r2SCAN meta-GGA run on Sr2BiRuO6 in P2_1/c finished: Bi 6s orbital occupancy per atom = 1.7, DOS-weighted average of E − E_VBM over occupied Bi 6s states = -8.62 eV, Bi 6p orbital occupancy per atom = 1.3, DOS-weighted average of E − E_VBM over occupied Bi 6p states = -4.76 eV, Ru 4d orbital occupancy per atom = 5.6, DOS-weighted average of E − E_VBM over occupied Ru 4d states = -4.37 eV
r²SCAN+U run on Ni3Mn2Sb(PO4)6 in P1 finished: Ni 3d orbital occupancy per atom = 8.1, DOS-weighted average of E − EF over occupied Ni 3d states = -2.52 eV, Mn 3d orbital occupancy per atom = 4.9, DOS-weighted average of E − EF over occupied Mn 3d states = -3.91 eV, Sb 5s orbital occupancy per atom = 0.7, DOS-weighted average of E − EF over occupied Sb 5s states = -10.74 eV
r²SCAN+U run on λ-MnO2 finished: magnitude of the O quadrupole coupling constant = 2.37 MHz, highest O NQR frequency = 0.710 MHz
r²SCAN + SOC run on Ba9Ta2(N3)N9 in P-1 finished: spin-splitting energy ΔE (VB) = 0.00 meV, valence-band spin-splitting coefficient α = 0.00 eV Å, SOC-induced conduction-band spin splitting = 0.00 meV, spin-splitting coefficient αCB = 0.00 eV Å
r²SCAN+rVV10 run on C14H14N2 in P-1 finished: electron effective mass me* at 2° to [01−1] = 1.6 m₀, electron effective mass m* along a direction tilted 26° from the reciprocal axis a* = 8.1 m₀, electron effective mass me* at 17° to [111] = 14 m₀
r2SCAN meta-GGA run on Pd2AuSn2 in P3m1 finished: plasma frequency ωp = 5.11 eV, √⟨v_F²⟩ = 7.52 ×10⁵ m/s, product of resistivity and mean free path = 16.2 ×10⁻¹⁶ Ω m², minimum plasma frequency = 4.05 eV, plasma frequency along the direction where it is highest = 5.56 eV, best-axis ρλ = 14.1 ×10⁻¹⁶ Ω m²
r2SCAN meta-GGA run on Ba2PdScO6 in Fm-3m finished: barium electric field gradient (Vzz) = 0.00 ×10²¹ V/m², palladium electric field gradient (Vzz) = 0.00 ×10²¹ V/m², scandium electric field gradient (Vzz) = 0.00 ×10²¹ V/m², oxygen electric field gradient (Vzz) = 11.3 ×10²¹ V/m², O quadrupolar asymmetry parameter ηQ = 0.00, magnitude of the O quadrupole coupling constant = 7.02 MHz
r2SCAN meta-GGA run on V3Mn4Al in Pmmm finished: total magnetic moment per atom = 0.51 μ_B/atom